PtAl3 (Cmcm, no. 63) / DFT (PBEsol) / lowest zone-centre optic mode frequency (negative when imaginary) 67.28 1/cm